Calculated properties

Cd1 Ge1 Se4 Zn1 [I$\bar{4}$, No. 82]; r²SCAN; computed band gap: 1.33 eV
BiTe2 [C2/m]; r2SCAN+D3(BJ) (remark: without LO-TO splitting); highest zone-center phonon: 177 cm-1
Ba1 Se1 Sr1 Te1 [R3m, No. 160]; WC; bulk modulus: 39 GPa
Hg1 Pb5 Se6 [C2/m, No. 12]; HISS+SOC; computed band gap: 0.62 eV
C2 Hf1 N2 Zr3 [Cmmm, No. 65]; r²SCAN; lattice constant a: 6.551 Å; lattice constant b: 9.260 Å; lattice constant c: 3.275 Å; density: 8.428 g/cm³; mean distance to the nearest neighbour: 2.307 Å
Ag2 In3 Sn1 [Fmm2, No. 42]; GGA-PBEsol; bulk modulus: 67 GPa
hcp cobalt, +2% uniaxial deformation along [1$\bar{1}$00], cell otherwise fixed; EAM (force field) (remark: without LO-TO splitting); highest zone-center phonon: 349 cm-1
PbO [Pnma]; r2SCAN+rVV10 (remark: without LO-TO splitting); highest zone-center phonon: 533 cm-1